Calculated properties

* amorphous In-Ga-Zn-O (In:Ga:Zn = 2:3:1), In atom (bonded to 6 O; to 5 O without the defect; 2.71 Å from the defect) at interstitial H (charge +1; as a hydroxyl; nearest metals Ga at 2.6 Å, Zn at 2.6 Å, In at 2.7 Å, In at 2.7 Å and In at 2.7 Å): r2SCAN meta-GGA (remark: not checked against measurements; a learned potential made the glass; the structure isn't a minimum in HSE06; includes a lasting rearrangement of the glass; without the cell's charged background, about 0.2 eV higher per unit of positive charge; with the core hole its sign may differ) initial-state ΔBE(In 1s) vs. the In mean in the defect-free film -0.23 eV, In 1s binding energy shift without final-state effects, relative to the same atom in the absence of the defect -0.40 eV